First-principles data

PBEsol on HSE06 geometries gives vanadium on the Hf site in monoclinic HfO2 (charge +2, spin 1/2, about C1 symmetry, nucleus: Hf with 7 O at 2.02 to 2.21 Å, 2.19 Å from the atom with the most spin) (remark: a lower, rearranged state exists) a site spin magnetisation (Voronoi-cell integration) of -0.009 electrons.

PBE0-D3(BJ)//ωB97X-D3(BJ) gives the Zr(NH2)2Cl2···NH3 precursor complex on the gas-phase protolysis pathway to Zr(NH2)3Cl + HCl (singlet) (remark: not checked against measurements) an enthalpy at 298 K with respect to the infinitely separated reactants of -74.2 kJ/mol.

r2SCAN+rVV10 gives monoclinic (P21/c) HfO2 with Al on 9.38% of the cation sites and V on 9.38% of the cation sites (stress-free, one quasi-random Hf26Al3V3O64 cell) a mean Z* of Al of 3.28 e, a mean Z* of Hf of 5.21 e, a mean Z* of V of 5.37 e and a mean Z* of O of -2.52 e.

DFT (PBEsol) predicts that the band of the Si-O stretch of OH bonded to Si (mixed with the motion of the slab's own bonds; one mode per cell) at the reacting site before the step O-HfCl3* + MeOH → O-HfCl2(OMe)* + HCl (earlier: HfCl4 binds at O-H and loses Cl as HCl) on OH-terminated α-cristobalite SiO2(101) with 4.9 single Si-OH groups per nm² (1.6 nm² cell) has a mean bond distance of the stretching bonds of 1.628 Å.

RPBE gives In at the Σ3 (112)[1-10] symmetric tilt grain boundary in fcc Rh (one solute atom per 0.71 nm²) (remark: the same calculation in r2SCAN missed its lab check) a ΔE_seg for the most stable segregation site, bulk Rh substitutional reference (negative = attractive) of -0.37 eV.

HSE06 hybrid DFT gives oxygen vacancy in 1:2:1 amorphous In-Ga-Zn oxide (In:Ga:Zn cation ratio) (mean over sites) (remark: a learned potential made the glass; not checked against measurements; the RPA puts such levels lower in energy) a (+2/0) level's depth below the conduction band minimum of 0.13 eV and a depth of the ε(+2/0) transition level below the CBM, after any downhill hop at each charge of -0.18 eV.

r2SCAN molecular dynamics gives one impact of a neutral 5 eV Cl atom on W(110) without adsorbates (incident along the normal, on a line that passes 0.87 Å from W at the top and 0.84 Å from W 2.1 Å below the top, slab at 0 K, depths below the host's highest atom, negative above it) (remark: one trajectory, not a mean) a r(projectile–nearest atom) at t = 57.5 fs of 2.33 Å, a r(projectile–nearest atom) at t = 68.4 fs of 2.49 Å, a r(projectile–nearest atom) at t = 193.3 fs of 2.30 Å, a r(projectile–nearest atom) at t = 318.4 fs of 3.12 Å, a r(projectile–nearest atom) at t = 466.5 fs of 3.89 Å and a r(projectile–nearest atom) at t = 699.8 fs of 3.83 Å.

LAK on r2SCAN geometries gives an H atom (of a hydroxyl; nearest O at 0.967 and 2.47 Å; its O has Ga at 2.02 Å (which has 5 O), Ga at 2.04 Å (5 O)) at interstitial H (charge -1; as a hydroxyl; nearest metals Ga at 2.4 Å, Ga at 2.5 Å, Ga at 2.9 Å, Ga at 3.0 Å and Ga at 3.2 Å) in amorphous oxide of Ga and Zn in the atomic ratio 5:1 (remark: such values missed their lab check, which had only other elements; a learned potential made the glass; metals trap two of the electrons; includes a lasting rearrangement of the glass) an electric quadrupole coupling constant C_Q of the ²H nucleus of 0.300 MHz and a quadrupolar asymmetry of 0.02.

PBEsol ΔSCF on r2SCAN+rVV10 geometries predicts that an O atom (bonded to Ga and As of the surface; accepting an H bond from O) of reacted H2O2 (split into H2O (on Ga) and O (on As and Ga)) on GaAs(110) (clean surface) (coverage 0.74 per nm²) (remark: not checked against measurements; other products may be lower) has an O 1s core-level shift with respect to O bound to H and another O in gaseous H2O2 of -5.68 eV.

rev-vdW-DF2 gives 1,3-cyclohexadiene adsorbed on Ir(100) (1.19 nm² cell, chd: 1,3-cyclohexadiene) a work function at an adsorbate density of 0.8 nm⁻² of 4.95 eV, a mean net charge per adsorbate from Bader analysis, coverage 0.8 per nm² of -0.13 e, a work function at an adsorbate density of 1.7 nm⁻² of 4.41 eV, a mean net charge per adsorbate from Bader analysis, coverage 1.7 per nm² of -0.21 e, a work function at an adsorbate density of 2.5 nm⁻² of 4.20 eV and a mean net charge per adsorbate from Bader analysis, coverage 2.5 per nm² of -0.23 e.

r2SCAN on HSE06 geometries predicts that the Al_{Si}–V_{C} center in 3C-SiC (3C polytype, charge 0, spin 1/2, about Cs symmetry) has a total net spin on aluminum atoms of 0.02 electrons, a total net spin on carbon atoms of 0.28 electrons and a total net spin on silicon atoms of 0.70 electrons.

r2SCAN on HSE06 geometries predicts that the Ga_{In}–N_{O} center in bixbyite In2O3 (Ia-3) (charge +3, spin 1, on the In site with 6 O at a mean 2.19 Å, about C1 symmetry, nucleus: N with 1 O at 1.25 Å and 1 Ga at 2.06 Å, part of the defect and with the most spin) (remark: the ground state is unsure) has a quadrupolar coupling constant CQ for nitrogen-14 of 2.02 MHz and a site spin magnetisation (Voronoi-cell integration) of 1.135 electrons.

optB88-vdW//rev-vdW-DF2 predicts that N2H4* dissociation to NH2NH* + H* on C2H5/Ru(10-15) with 5.9 C2H5 species/nm² (1.35 nm² cell) (remark: the same calculation in rev-vdW-DF2 missed its lab check on clean surfaces' barriers; the layer has a lower arrangement that the search missed; the barrier may be too high, as the path starts above the reactants' lowest state; the search may have missed a lower arrangement of the layer) has a transition-state energy relative to the adsorbed reactant of 0.90 eV and a transition-state destabilisation relative to the clean surface, both energies referenced to the gas (positive = less stable) of 1.23 eV.

rev-vdW-DF2 predicts that the band of the rock of GeH3 bonded to Si (mixed with the motion of the slab's own bonds; 2 modes per cell) at the reacting site after the step GeH4(g) → GeH3* + H* (at the two atoms of one dimer (bare Si and bare Sn)) on bare Si(001) slab with the (2×1) reconstruction (2.4 nm² cell) (remark: the product may have lower forms) has an intensity-weighted harmonic frequency ΣI_iω_i/ΣI_i of 455 cm^-1.

a collision-limit estimate on r2SCAN-D4//PBE0-D3(BJ) gives the gas-phase reaction [AlMeCl2]2 → 2 AlMeCl2 (remark: not checked against measurements) a log10 of the upper-bound first-order rate constant (s⁻¹) in the high-pressure limit at 200 °C of 5.3, a log10 of the upper-bound first-order rate constant (s⁻¹) in the high-pressure limit at 300 °C of 7.8 and a log10 of the upper-bound first-order rate constant (s⁻¹) in the high-pressure limit at 400 °C of 9.5.

r2SCAN meta-GGA gives Ru-site Be in amorphous Ru50Ti50 (mean over sites) (remark: this method missed its lab check; a learned potential made the glass; sites were chosen for an easy hop of the host's atom) an Ea(vacancy hop) − Ea(Ru self-hop), from barrier difference minus vacancy binding of 0.15 eV.

r2SCAN meta-GGA gives Nb_{Hf} in HfC (Fm-3m) (rich limits set by the pure elements or spontaneous vacancies, ignoring other compounds) (remark: not checked against measurements) a solution energy of Nb under Hf-rich conditions, relative to bulk Nb of -0.21 eV and a solution energy of Nb under C-rich conditions, relative to bulk Nb of -1.65 eV.

r2SCAN+rVV10 gives a surface N atom (bonded to H and Si, and to Si of the adsorbate; donating an H bond to N; level with the adsorbate-free surface's top heavy atom) beside the adsorbed product of the step N-SiH2(NEt2)* + NH2 → N-SiH(NH2)(NEt2)* + H (earlier: SiH2(NEt2)2 binds at N-H and loses NEt2 as HNEt2) on β-Si3N4(0001) with 6.0 NH2 and 6.0 NH per nm² (coverage 0.67 per nm²) (remark: the product may have lower forms) a d_N-H of 1.02 Å, a d_N-Si of 1.72 Å, a length of the N-Si bond to the adsorbed species of 1.70 Å and a H···N distance of the donated hydrogen bond of 2.05 Å.

rev-vdW-DF2 gives Ni(CO)3 adsorbed on Si-terminated NiSi2(111) precovered with 15.6 Si per nm² (1.15 nm² cell) (remark: this method missed its lab check on clean surfaces) a formation energy relative to Ni(s), CH4(g), H2O(g) and H2(g) of 5.31 eV.

r2SCAN meta-GGA predicts that Si on La's site next to a vacancy of O in hexagonal La2O3 (P-3m1) (charge +3, at a 4-fold site of O, 6-fold site of O and a 4-fold site of O, C1 symmetry, local vibrational mode: the highest of 4) (remark: its lab check passed, but had no case like this) has a harmonic wavenumber of 845 cm^-1 and a harmonic vibrational frequency with silicon-30 substituted for the defect's silicon-28 atom of 831 cm^-1.

PBEsol ΔSCF on HSE06 geometries gives a Ge atom (bonded to 1 N at 1.92 Å and 3 Ge at 2.43 to 2.54 Å; bonded to the added N; 1.9 Å into the Ge from the interface) at a Ge dangling bond (backed by three Ge) with N in place of the Ge (charge 0; 1.1 Å into the Ge from the interface) in a stack of Al2O3/Ge(001) stack (remark: atoms' shifts narrowly missed their lab check; one small model of the interface) a ΔEB(Ge 2p) referenced to the mean EB inside the Ge without the defect of 0.08 eV, a Ge 2p binding energy shift due to initial-state effects, relative to the line averaged over the germanium interior before the defect is introduced of 0.04 eV and a screening contribution to the Ge 2p binding-energy shift with respect to the average inside the germanium without the defect of 0.04 eV.

r2SCAN meta-GGA gives polar orthorhombic HfO2 (Pca2₁) with N on 3.12% of anion sites, charge-compensated by vacancies on 1.56% of O sites ((001) film at -2% biaxial strain, Hf32O61N2 cell, single domain, axis 1 the long one and 3 along the polarization as counted from fluorite) (remark: not checked against measurements) a piezoelectric coefficient e33 of -0.39 C m⁻², a piezoelectric coefficient e31 of -0.83 C m⁻², a piezoelectric coefficient e32 of -1.29 C m⁻², a piezoelectric coefficient e15 of -0.01 C m⁻² and a piezoelectric coefficient e24 of 0.74 C m⁻².

rev-vdW-DF2 gives H2O(ads) on Cl-precovered Mo(110) with an Cl areal density of 8.9 × 10^14 cm⁻² (1.12 nm² cell) (remark: this method missed its lab check on clean surfaces; it binds differently on the clean surface) a ΔE_ads relative to the clean surface (positive = weaker adsorption) of 0.53 eV.

r2SCAN ΔSCF on r2SCAN+rVV10 geometries predicts that an O atom (bonded to C; O-C 1.19 Å; one of 2 alike) of intact adsorbed dicobalt hexacarbonyl tert-butylacetylene on clean NiSi(010) (Pnma setting, b the shortest axis) (coverage 0.44 per nm²) (remark: not checked against measurements; the thin slab distorts; the surface is metastable, as it has a lower form; partly dissociated, with a bond stretched by over 18%; a bond of the surface opens) has a ΔEB(O 1s) + Φ(adsorbate-free surface), relative to gaseous Co2(CO)6(HC≡CtBu), O bonded to C of -4.04 eV, an initial-state part of the O 1s shift (relative to O bonded to C in gaseous CCTBA, after adding the adsorbate-free surface's work function) of -1.33 eV and a final-state (screening) part of the O 1s shift (relative to O bonded to C in gaseous CCTBA, after adding the adsorbate-free surface's work function) of -2.71 eV.